Task: estimate the r2SCAN meta-GGA result for interstitial F in Ta4N5 (I4/m, tetragonal) (ground-state configuration, F adjacent to 6 N and 3 Ta, F2 gas as the F reservoir) (remark: not checked against measurements).
Answer: solution energy (without zero-point energy) -0.02 eV and solution energy (with zero-point energy) 0.03 eV

Task: estimate the r2SCAN on HSE06 geometries result for O-site N paired with Zr-site Nb in monoclinic zirconia (charge -1, spin 1/2, on the O site with 4 Zr at a mean 2.21 Å, about C1 symmetry, nucleus: O with 3 Zr at 2.13 to 2.25 Å and 1 Nb at 2.28 Å, 2.28 Å from the atom with the most spin) (remark: in a test radical the isotropic part was over 25% off the all-electron value).
Answer: isotropic ¹⁷O hyperfine coupling a -3.79 MHz and axial ¹⁷O hyperfine coupling b (A∥ = a + 2b) -2.83 MHz

Task: estimate the r2SCAN on r2SCAN+rVV10 geometries result for an unsupported (-111) nanosheet comprising 6 cationic layers of m-Hf0.5Zr0.5O2 (P21/c) (Hf and Zr in alternate planes, with 2 H2O taken up on each face, doped with 2 Y for Hf and 1 O vacancy per 44 Å² cell, dopants in the second cation layer at the face with the higher vacuum level before doping) (remark: not checked against measurements; sensitive to the arrangement of H).
Answer: change on doping in the vacuum-level step (face with the higher vacuum level before doping minus face with the lower vacuum level before doping) -0.14 eV

Task: estimate the r2SCAN+rVV10 result for a ferroelectric o-phase (Pca21) Hf0.5Zr0.5O2 (001) layer between two grounded Ti-terminated TiN (111) contacts (8 cation planes thick, ordered alloy, rock-salt TiN strained to fit the film, single domain, polarization counted from cubic fluorite, with Sn in place of all the outermost cations at its top interface, polarized away from the top interface) (remark: not checked against measurements; an interface reacted; the film became distorted at an interface; the reference film became distorted at an interface).
Answer: shift of the top interface's electron barrier from the stoichiometric interface's 1.66 eV

Q: What does RPBE//rev-vdW-DF2 give for (CH3)2NNH2(a) → N(CH3)2(a) + NH2(a) on Ru(0001) precovered with 4.9 × 10¹⁴ C2H5/cm² (in-plane cell area 1.02 nm²) (remark: the layer has a lower arrangement that the search missed; the barrier may be too high, as the path starts above the reactants' lowest state; the search may have missed a lower arrangement of the layer; any barrier to entering the layer is left out)?
A: The energy of the transition state relative to the gas-phase reactant is 1.61 eV.

Q: What does r2SCAN meta-GGA give for Li on Zn's site next to Si on Zn's site in wurtzite ZnO (P63mc) (charge +1, Cs symmetry, local vibrational mode: the 7th highest of 8 found about its light atoms, in a phonon gap) (remark: further local modes may be missing)?
A: The share of the mode's kinetic energy (on the defect's Li) is 0.67, the share of the mode's kinetic energy (on an O 1.66 Å from the defect's Si) is 0.08, the share of the mode's kinetic energy (on an O 1.95 Å from the defect's Li) is 0.03, the share of the mode's kinetic energy (on an O 1.64 Å from the defect's Si) is 0.02 and the angle of the motion from the c axis (for the defect's Li) is 62 degrees.

Q: What does one-shot HSE06 on r2SCAN+rVV10 orbitals and geometries give for a Pca2_1 HfO2 (011) slab in vacuum (8 cation layers) (polar c axis, 1 O replaced by N on the positive surface and as many H⁺ adsorbed on the negative surface per 37 Å² cell) (remark: not checked against measurements; the bare film is only metastable)?
A: The energy change from the bare film (per pair of charges put on the faces, taking up NH3 and giving off H2O, negative if favorable) is 0.327 eV.

Task: estimate the harmonic transition-state theory on rev-vdW-DF2 result for the reaction SiH3Cl* → SiH3* + Cl* on Ru/Si-terminated CsCl-type RuSi(110) with 3.1 PF3 per nm² preadsorbed (in-plane cell area 0.97 nm²) (remark: this method missed its lab check on clean surfaces' barriers; the barrier may be too high, as the path starts above the reactants' lowest state).
Answer: log10 of the backward rate constant in s⁻¹ (300 °C, per site at unit coverages) 7.6 and log10 of the reaction probability per collision from the gas (300 °C, if the layer doesn't block it) 0.0

Task: estimate the rev-vdW-DF2 result for dissociation of adsorbed AlH(CH3)Cl into Al(CH3)Cl* and H* on Al-terminated Ni2Al3(10-11).
Answer: Al-H distance in the transition state (breaking bond) 3.22 Å, magnitude of the transition state's imaginary frequency (rigid slab) 47 cm-1, net Bader charge on the adsorbate in the transition state -1.37 e and zero-point correction to the forward barrier -0.03 eV

Q: What does PBEsol on r2SCAN geometries give for vacancy-assisted Sb migration in niobium diboride (P6/mmm, hexagonal) (substituting for Nb, as a complex with a vacant Nb site) (remark: not checked against measurements)?
A: The solute-vacancy binding energy (positive if they attract) is 0.42 eV.

Q: What does r2SCAN meta-GGA give for Ga-site Si paired with interstitial O in beta-gallium oxide (C2/m, monoclinic) (charge -1, at a 4-fold site of Ga, C1 symmetry, local vibrational mode: the 2nd highest of 3) (remark: the structure may be metastable in r2SCAN)?
A: The share of the mode's kinetic energy (on an O 2.34 Å from the defect's O) is 0.50, the share of the mode's kinetic energy (on an O 1.71 Å from the defect's Si, the higher in share of 2 such) is 0.15, the share of the mode's kinetic energy (on the defect's O) is 0.13, the share of the mode's kinetic energy (on the defect's Si) is 0.09 and the share of the mode's kinetic energy (on an O 1.71 Å from the defect's Si, the lower in share of 2 such) is 0.02.

Task: estimate the harmonic transition-state theory on r2SCAN+rVV10//rev-vdW-DF2 result for the reaction ZrCp2Cl* + Al(CH3)3Cl* → Zr(CH3)Cp2Cl* + Al(CH3)2Cl* on Al-terminated D023-ZrAl3(110) (remark: the same calculation in rev-vdW-DF2 missed its lab check on barriers; only an estimate, as no saddle converged).
Answer: log10 of the backward rate constant in s⁻¹ (300 °C, per site at unit coverages) 1.3

Task: estimate the DFT (PBEsol) result for the band of the Si-N stretch of NH2 bonded to Si (the higher in wavenumber of 2 such; 2 modes per cell) at the reacting site after the step N-H* + Hf(NMe2)4 → N-Hf(NMe2)3* + HNMe2 on β-Si3N4(0001) with 6.0 NH2/nm² and 6.0 NH/nm² (in-plane cell area of 1.5 nm²) (remark: not checked against measurements; the product may have lower forms; rough, from few k-points).
Answer: infrared intensity (per cell, summed over both in-plane directions) 240 km/mol

Q: What does DFT (PBEsol) give for tantalum carbide (Fm-3m, cubic) ((111)[11-2] shear loading, all other σ_ij = 0) (remark: past the first instability in r2SCAN)?
A: The true shear stress (at 14% shear strain) is 33.4 GPa, the true shear stress (at 17.5% shear strain) is 39.5 GPa, the true shear stress (at 21% shear strain) is 44.1 GPa, the true shear stress (at 24.5% shear strain) is 47.0 GPa, the true shear stress (at 28% shear strain) is 49.7 GPa and the true shear stress (at 31.5% shear strain) is 52.3 GPa.

Q: What does r2SCAN+rVV10 give for the band of the antisymmetric C-H stretch of CH3 bonded to N (the lower in wavenumber of 2 such; 3 modes per cell) at the reacting site after the step N-H* + Hf(NEtMe)4 → N-Hf(NEtMe)3* + HNEtMe on Si(100)-(2×1), with one NH2 and one H on each dimer, and every NH2 on the same side of the row (1.2 nm² cell) (remark: the product may have lower forms)?
A: The harmonic wavenumber (intensity-weighted mean) is 2968 cm-1, the anharmonic wavenumber (Morse estimate) is 2835 cm-1 and the harmonic wavenumber with D in place of H is 2196 cm-1.

Q: What does r2SCAN with HSE06 band edges + a polaron self-interaction correction give for interstitial Li in ordered Hf0.5Zr0.5O2 (Cmmm, orthorhombic) (remark: the carriers may be the host's own; a lower state may be missing; such peaks were too low in GaN)?
A: The emission peak if radiative (hole capture at charge 0) is 3.90 eV.